Calculated properties

compound  space group  system  functional  theoretical smallest direct gap [eV]  measured
LiSb$_3$O$_8$  #14  at a pressure of 6 GPa  r2SCANh  2.891  -
CuPt-ordered GaAlAs2  R3m  at 2 GPa  PBE0@PBE  2.420  -
Li$_6$NBr$_3$  #87  uniaxially strained by -3% along [100]  HSE06@PBE  3.516  -
ZrO2  P42/nmc  -  GW (G0W0@PBE)  5.678  ZrO2 (tetragonal, P42/nmc): smallest direct gap = 5.87 eV (film, nanostructure, 5 nm layers in Al2O3 nanolaminate, Al2O3 absorption subtracted, optical transmission and reflection)